Computed values

Within r2SCAN, with independent particles, OsLa3Si2 (space group Pnma) is found to have a film extinction coefficient at 193 nm of 1.91, a film n at 193 nm of 1.37 and a layer thickness d (OD = 3, λ = 193 nm) of 58 nm.
Within r2SCAN+U with the gap of HSE06, with independent particles, MnSr2SbO6 (space group I4/m) is found to have a film extinction coefficient at 193 nm of 0.85 and a film n at 193 nm of 2.37.
Within r2SCAN, with independent particles, hexagonal dimanganese phosphide is found to have a film extinction coefficient at 193 nm of 1.87 and a film n at 193 nm of 2.02.
Within r2SCAN+rVV10, with independent particles, SnIr2Sb (space group P-6m2) is found to have a film extinction coefficient at 193 nm of 2.43, a film n at 193 nm of 1.82 and a layer thickness d (OD = 3, λ = 193 nm) of 44 nm.
Within r2SCAN+U with the gap of HSE06, with independent particles, Gd2TiO5 (space group Pnma) is found to have a film extinction coefficient at 193 nm of 0.63 and a film n at 193 nm of 2.72.
In4Mg7La3 (space group C2/m) was studied in r2SCAN+rVV10, with independent particles, where its film extinction coefficient at 193 nm equals 1.87, its film n at 193 nm equals 0.55 and its layer thickness d (OD = 3, λ = 193 nm) equals 63 nm.
Within r2SCAN with the gap of HSE06, with independent particles, half-Heusler SnPtTi is found to have a film extinction coefficient at 193 nm of 2.55 and a film n at 193 nm of 2.29.
Within r2SCAN, with independent particles, Zr2Y2N3 (space group C2/m) is found to have a film extinction coefficient at 193 nm of 1.36, a film n at 193 nm of 2.04 and a layer thickness d (OD = 3, λ = 193 nm) of 77 nm.
Cd2Au3Ba (space group Pnma) was studied in r2SCAN, with independent particles, where its film extinction coefficient at 193 nm equals 1.27 and its film n at 193 nm equals 0.99.
Within r2SCAN+rVV10, with independent particles, Nd2SiP (space group Cmcm) is found to have a film extinction coefficient at 193 nm of 2.11 and a film n at 193 nm of 1.72.
Al4C2SeS (space group P3m1) was studied in r2SCAN with the gap of HSE06, with independent particles, where its film extinction coefficient at 193 nm equals 1.90 and its film n at 193 nm equals 3.30.
Within r2SCAN, with independent particles, Ni13Ti3 (space group P-6m2) is found to have a film extinction coefficient at 193 nm of 1.97 and a film n at 193 nm of 0.97.
ordered W0.875Mo0.125 (space group R-3m) was studied in r2SCAN, with independent particles, where its film extinction coefficient at 193 nm equals 3.63, its film n at 193 nm equals 1.40 and its layer thickness d (OD = 3, λ = 193 nm) equals 29 nm.
In3Co2La9 (space group P-3m1) was studied in r2SCAN, with independent particles, where its film extinction coefficient at 193 nm equals 2.08 and its film n at 193 nm equals 0.65.
Within r2SCAN, with independent particles, Ir5Co4 (space group Immm) is found to have a film extinction coefficient at 193 nm of 1.89 and a film n at 193 nm of 1.04.
Within r2SCAN+U with the gap of HSE06, with independent particles, delafossite CuFeO2 (space group R-3m) is found to have a film extinction coefficient at 193 nm of 1.52 and a film n at 193 nm of 1.66.
SnY3C (space group Pm-3m) was studied in r2SCAN, with independent particles, where its film extinction coefficient at 193 nm equals 1.55, its film n at 193 nm equals 1.06 and its layer thickness d (OD = 3, λ = 193 nm) equals 72 nm.
Nb2MoB2 (space group P4/mbm) was studied in r2SCAN, with independent particles, where its film extinction coefficient at 193 nm equals 2.49, its film n at 193 nm equals 1.89 and its layer thickness d (OD = 3, λ = 193 nm) equals 42 nm.
pyrochlore yttrium iridate was studied in r2SCAN, with independent particles, where its film extinction coefficient at 193 nm equals 1.04, its film n at 193 nm equals 2.42 and its layer thickness d (OD = 3, λ = 193 nm) equals 99 nm.
InBi3Se6 (space group R3m) was studied in r2SCAN with the gap of HSE06, with independent particles, where its film extinction coefficient at 193 nm equals 1.63 and its film n at 193 nm equals 0.99.
Ti3ScN4 (space group R-3m) was studied in r2SCAN, with independent particles, where its film extinction coefficient at 193 nm equals 1.92 and its film n at 193 nm equals 2.38.
gamma-nickel(II) orthosilicate was studied in r2SCAN+U with the gap of HSE06, with independent particles, where its film extinction coefficient at 193 nm equals 0.49 and its film n at 193 nm equals 2.12.
Within r2SCAN, with independent particles, Co3Mo (space group P-6m2) is found to have a film extinction coefficient at 193 nm of 2.28, a film n at 193 nm of 1.18 and a layer thickness d (OD = 3, λ = 193 nm) of 49 nm.
Within r2SCAN, with independent particles, CdScLa (space group P4/nmm) is found to have a film extinction coefficient at 193 nm of 1.90, a film n at 193 nm of 1.40 and a layer thickness d (OD = 3, λ = 193 nm) of 58 nm.
YBiTe (space group P4/nmm) was studied in r2SCAN+rVV10, with independent particles, where its film extinction coefficient at 193 nm equals 2.13 and its film n at 193 nm equals 1.23.
Within r2SCAN with the gap of HSE06, with independent particles, Ba3Cr2O8 (barium chromate(V)) (space group R-3m) is found to have a film extinction coefficient at 193 nm of 0.35 and a film n at 193 nm of 2.26.
Within r2SCAN+U with the gap of HSE06, with independent particles, Ni3Li2F8 (space group P4332) is found to have a film extinction coefficient at 193 nm of 0.03 and a film n at 193 nm of 1.63.
Within r2SCAN with the gap of HSE06, with independent particles, zircon-type scandium orthophosphate (space group I41/amd) is found to have a film extinction coefficient at 193 nm of 0.00 and a film n at 193 nm of 2.18.
Within r2SCAN, with independent particles, B32 sodium thallide is found to have a film extinction coefficient at 193 nm of 1.43, a film n at 193 nm of 0.53 and a layer thickness d (OD = 3, λ = 193 nm) of 83 nm.
AlCoFe2 (space group Immm) was studied in r2SCAN, with independent particles, where its film extinction coefficient at 193 nm equals 1.67, its film n at 193 nm equals 1.95 and its layer thickness d (OD = 3, λ = 193 nm) equals 64 nm.
ZrSc3O (space group P4/mmm) was studied in r2SCAN, with independent particles, where its film extinction coefficient at 193 nm equals 1.51 and its film n at 193 nm equals 1.13.
Within r2SCAN, with independent particles, Co5Ti4Mg (space group R-3m) is found to have a film extinction coefficient at 193 nm of 1.91, a film n at 193 nm of 1.04 and a layer thickness d (OD = 3, λ = 193 nm) of 59 nm.